DFT results

crystal	symmetry	system	method	remark	result
Co₃NiSi₈	Cmmm, no. 65	ε_[100] = +1%, uniaxial	DFT-PBE	-	mean density of states in a window of roughly ±0.4 eV centred on E_F 0.282 states/eV per atom; E_strain 0.685 meV per atom; uniaxial normal stress (compression negative) 1.915 GPa
ordered Zr₀.₅Hf₀.₅Mo₂N₃	P3̄m1, no. 164	ε_[0001] = -3%, uniaxial	DFT-PBEsol	-	mean density of states in a window of roughly ±0.4 eV centred on E_F 0.350 states/eV per atom; E_strain 19.53 meV per atom; uniaxial normal stress (compression negative) -19.46 GPa
Nb₃VS₈	Pmm2, no. 25	-	PBE+D3(BJ)	-	mean density of states in a window of roughly ±0.4 eV centred on E_F 0.582 states/eV per atom; spin polarisation in the vicinity of the Fermi level -9.96 %; maximum site-projected spin moment 0.860 Bohr magnetons
TaNbC2	P-6	on the lattice of TaNbN2	DFT-PBE	-	mean density of states in a window of roughly ±0.4 eV centred on E_F 0.529 states/eV per atom
HgV₂S₄	Fd3̄m, no. 227	-	DFT-PBEsol	-	mean density of states in a window of roughly ±0.4 eV centred on E_F 0.797 states/eV per atom; spin polarisation in the vicinity of the Fermi level 92.19 %; maximum site-projected spin moment 1.814 Bohr magnetons
FeCoPtNi	Pm, no. 6	ε_[100] = -0.75%, uniaxial	DFT-r2SCAN	-	mean density of states in a window of roughly ±0.4 eV centred on E_F 0.779 states/eV per atom; spin polarisation in the vicinity of the Fermi level -60.21 %; maximum site-projected spin moment 3.056 Bohr magnetons
NbW₂MoS₅Te₃	Pm, no. 6	(001) in-plane biaxial strain of -2%	DFT (LDA)	-	mean density of states in a window of roughly ±0.4 eV centred on E_F 0.372 states/eV per atom; E_strain 9.817 meV per atom; direction-averaged in-plane stress σ_ip (positive for tension) -4.231 GPa
TiTaNb₂Co₈	R3m, no. 160	-	DFT-r2SCAN	-	mean density of states in a window of roughly ±0.4 eV centred on E_F 1.348 states/eV per atom
ZnBi	Pbca, no. 61	(001) biaxial strain, ε_∥ = +4.5%, ε_⊥ = 0	DFT-r2SCAN	-	mean density of states in a window of roughly ±0.4 eV centred on E_F 0.127 states/eV per atom
TiPtSe₂Te₂	P3m1, no. 156	(0001) in-plane biaxial strain of +0.75%	DFT (LDA)	doubtful: the average over energy may be far from the value at the Fermi level itself, and can even change the other way	mean density of states in a window of roughly ±0.4 eV centred on E_F 0.419 states/eV per atom
W₂CoPtP₂	Pmn2₁, no. 31	-	vdW-DF	-	mean density of states in a window of roughly ±0.4 eV centred on E_F 0.609 states/eV per atom
RbAgCuBr₄	P4₂/mmc, no. 131	(100) in-plane biaxial strain of -1%	r2SCAN+D3(BJ)	doubtful	mean density of states in a window of roughly ±0.4 eV centred on E_F 0.172 states/eV per atom
In (indium metal)	Pm3̄m, no. 221	-	LDA (VWN)	-	mean density of states in a window of roughly ±0.4 eV centred on E_F 0.559 states/eV per atom
TaVSn₂S₆TeSe	P3m1, no. 156	(0001) biaxial strain, ε_∥ = +2.4%, ε_⊥ = 0	DFT-r2SCAN	-	mean density of states in a window of roughly ±0.4 eV centred on E_F 0.326 states/eV per atom; spin polarisation in the vicinity of the Fermi level 42.41 %; maximum site-projected spin moment 1.467 Bohr magnetons
TaMo3Se8	Imm2	-	DFT-PBE	doubtful	mean density of states in a window of roughly ±0.4 eV centred on E_F 0.268 states/eV per atom
C14 TiMn₂	-	in the HfMn₂ lattice	DFT-PBEsol	-	mean density of states in a window of roughly ±0.4 eV centred on E_F 1.357 states/eV per atom
Ti2Ni	Fd-3m	at 6 GPa	AM05	doubtful: the average over energy may be far from the value at the Fermi level itself, and can even change the other way	mean density of states in a window of roughly ±0.4 eV centred on E_F 1.442 states/eV per atom
Mg4Ir10CoNiB4	P4/m	-	DFT-r2SCAN	-	mean density of states in a window of roughly ±0.4 eV centred on E_F 0.418 states/eV per atom; spin polarisation in the vicinity of the Fermi level -19.13 %; maximum site-projected spin moment 2.238 Bohr magnetons
Co₄Cu₃	P3m1, no. 156	-	DFT-PBEsol	-	mean density of states in a window of roughly ±0.4 eV centred on E_F 0.801 states/eV per atom; spin polarisation in the vicinity of the Fermi level -49.15 %; maximum site-projected spin moment 1.643 Bohr magnetons
Ba2Sr2Sn3Si5	Cm	-3% biaxial strain in the (001) plane, other dimensions held	DFT-PBE	-	mean density of states in a window of roughly ±0.4 eV centred on E_F 0.212 states/eV per atom; E_strain 19.84 meV per atom; direction-averaged in-plane stress σ_ip (positive for tension) -3.898 GPa
Li6CoMnN4	I222	-0.75% biaxial strain in the (001) plane	AM05	doubtful	mean density of states in a window of roughly ±0.4 eV centred on E_F 0.391 states/eV per atom
Cr₃GeN	R3̄m, no. 166	-	DFT-PBE	-	mean density of states in a window of roughly ±0.4 eV centred on E_F 0.950 states/eV per atom; maximum site-projected spin moment 1.211 Bohr magnetons
Hf₅TiN₆	P2/m, no. 10	-	vdW-DF-cx	-	mean density of states in a window of roughly ±0.4 eV centred on E_F 0.316 states/eV per atom
Cu8Sb3As	P4mm	-	DFT-PBE	-	mean density of states in a window of roughly ±0.4 eV centred on E_F 0.301 states/eV per atom
MgNi2AgGe2	Pmn21	+3.38% shear strain between [100] and [010]	DFT-PBE	-	mean density of states in a window of roughly ±0.4 eV centred on E_F 0.406 states/eV per atom; E_strain 0.775 meV per atom; τ 0.418 GPa
MoP (molybdenum monophosphide)	P6₃/mmc, no. 194	-	DFT (LDA)	-	mean density of states in a window of roughly ±0.4 eV centred on E_F 0.445 states/eV per atom
Ta₃SnS₈	Imm2, no. 44	-	PBE+D3(BJ)	-	mean density of states in a window of roughly ±0.4 eV centred on E_F 0.498 states/eV per atom
Nb₄MnC₂S₄	P2/m, no. 10	-	DFT (LDA)	-	mean density of states in a window of roughly ±0.4 eV centred on E_F 0.466 states/eV per atom; spin polarisation in the vicinity of the Fermi level -12.59 %; maximum site-projected spin moment 1.401 Bohr magnetons
Al₃Ta₂N₃O₄	I4̄m2, no. 119	-	PW91	-	mean density of states in a window of roughly ±0.4 eV centred on E_F 0.104 states/eV per atom
Hf3Si3C4Ge2	P3m1	-	DFT (LDA)	-	mean density of states in a window of roughly ±0.4 eV centred on E_F 0.288 states/eV per atom
Li₉Si₄	P6₃/mmc, no. 194	-	DFT-PBE	-	mean density of states in a window of roughly ±0.4 eV centred on E_F 0.207 states/eV per atom
Ni3GeSi2	P21/m	-	DFT (LDA)	-	mean density of states in a window of roughly ±0.4 eV centred on E_F 0.306 states/eV per atom